## ordered Hf0.5Ti0.5B2 (P6/mmm), 1:1 superlattice
OFR2 results
volume: 9.2 Å³/atom

## PtCu (P4mm)
OFR2 results
formation energy: -0.10 eV/atom